First-principles data

When the Fe_Cu defect in pyrite-type CuSe2 (1 out of 8) is calculated with r²SCAN (remark: doubtful: it includes the strain energy of another functional's geometry), the ΔE_sub is -0.27 eV.
We ran LDA on the Cd_In defect in triclinic InGaAl2Sb4 (No. 1) (1 out of 4) (remark: doubtful: it includes the strain energy of another functional's geometry) and found that its ΔE_sub is 0.52 eV.
When the Bi_Cd defect (site 2 of 2) in monoclinic Cd2SeSO8 (No. 6) (1 out of 4) is calculated with r²SCAN (remark: doubtful: it includes the strain energy of another functional's geometry), the ΔE_sub is 2.20 eV.
When the W_Hf defect in hexagonal HfZr3 (No. 194) (1 out of 6) is calculated with rev-vdW-DF2 (remark: doubtful: it includes the strain energy of another functional's geometry), the ΔE_sub is 1.49 eV.
When Mg substituting for K in rhombohedral KNbO3 (R3m) (1 in 7) is calculated with GGA-PBEsol, the ΔE_sub is 0.51 eV.
When the Al_Si defect (site 3 of 5) in monoclinic SnSi5C6 (No. 8) (1 out of 10) is calculated with GGA-PBEsol, the ΔE_sub is 1.39 eV.
When the Mn_Ti defect in trigonal Hf2TiC3 (No. 164) (1 out of 4) is calculated with GGA-PBE, the ΔE_sub is 2.71 eV.
When the Cd_Al defect in rhombohedral LaYAl2O6 (No. 155) (1 out of 8) is calculated with r²SCAN (remark: doubtful), the ΔE_sub is 8.50 eV.
When the Sn_As defect (site 1 of 2) in orthorhombic Ga2AsSb (No. 25) (1 out of 6) is calculated with GGA-PBEsol (remark: doubtful: it includes the strain energy of another functional's geometry), the ΔE_sub is 1.00 eV.
When the Bi_Se defect in cubic Cd4Te3Se (No. 215) (1 out of 4) is calculated with MACE-MPA-0 (machine-learned potential), the ΔE_sub is 1.58 eV.
We ran GGA-PBEsol on Au substituting for Ni (site 1 of 2) in CoNi3Si8 (Cmmm) (1 in 6) (remark: doubtful: it includes the strain energy of another functional's geometry) and found that its ΔE_sub is 2.51 eV.
We ran GGA-PBEsol on the Ge_Ga defect in rhombohedral GaP (No. 166) (1 out of 26) (remark: doubtful) and found that its ΔE_sub is 0.96 eV.
We ran GGA-PBEsol on the P_Te defect (site 2 of 2) in monoclinic CsRbIn2Te4 (No. 5) (1 out of 16) and found that its ΔE_sub is 1.90 eV.
When S substituting for P in In6P3SbAs2 (P31m) (1 in 9) is calculated with GGA-PBEsol (remark: doubtful), the ΔE_sub is -0.26 eV.
When W substituting for Nb in ZrNbC2 (R-3m) (1 in 7) is calculated with r²SCAN, the ΔE_sub is 1.55 eV.
We ran PET-MAD-S 1.6 (machine-learned potential) on S substituting for C (next to 6 Hf) in Hf3NbC4 (R-3m) (1 in 16) and found that its ΔE_sub is -0.61 eV.
We ran PBE+D3(BJ) on the Zn_In defect (site 1 of 4) in trigonal In4TeSe2S (No. 156) (1 out of 16) and found that its ΔE_sub is 0.57 eV.
We ran GGA-PBEsol on the Sc_Mg defect in cubic Laves phase MgZn2 (1 out of 8) and found that its ΔE_sub is -0.91 eV.
We ran GGA-PBE on the Sr_Ca defect in infinite-layer CaCuO2 (1 out of 8) and found that its ΔE_sub is 0.33 eV.
We ran LDA on the P_Cl defect in hexagonal ZrCl3 (No. 193) (1 out of 18) (remark: doubtful: it includes the strain energy of another functional's geometry) and found that its ΔE_sub is 2.71 eV.
When the Hf_Zr defect in tetragonal BaSrZr2O6 (No. 121) (1 out of 8) is calculated with r²SCAN+D3(BJ)-ATM, the ΔE_sub is -0.28 eV.
When Sn substituting for Ge in ilmenite-type MnGeO3 (R-3) (1 in 8) is calculated with WC (remark: doubtful: it includes the strain energy of another functional's geometry), the ΔE_sub is 0.48 eV.
We ran GGA-PBE on the Bi_Te defect (site 1 of 4) in monoclinic Cd5STe4 (No. 8) (1 out of 12) and found that its ΔE_sub is 1.84 eV.
We ran GGA-PBEsol on the Se_C defect in trigonal Nb2WCN2 (No. 156) (1 out of 4) (remark: doubtful: it includes the strain energy of another functional's geometry) and found that its ΔE_sub is 3.30 eV.